First-principles data

a 2-atom Ru cluster on CH3-terminated Si(111), with one CH3 per top-layer Si atom (most stable flat-lying geometry) was studied in r2SCAN+rVV10 (remark: an atom lies within the surface; the lowest form lies wholly beneath the top layer; the flat form isn't level), where its closest Ru···Ru contact within the cluster equals 2.84 Å, its d_min to surface Si equals 2.37 Å, its net spin magnetisation of the cluster by Hirshfeld partitioning equals 0.0 Bohr magnetons and its adhesion energy of the cluster to the support, without cluster relaxation energy (positive = attractive) equals 8.87 eV.